We ran HSEsol on Cd3In2SnO8 (space group Cm, no. 8) (+1.6% (010) biaxial strain) and found that its calculated lowest direct band-gap energy E_dir is 1.574 eV.

We ran PBE0 on ordered Si0.125Ge0.875 (space group Pmm2, no. 25) (+2% (100) biaxial strain) (remark: doubtful: the run may have ended in a false, metastable or unconverged electronic or spin state) and found that its calculated lowest direct band-gap energy E_dir is 0.476 eV.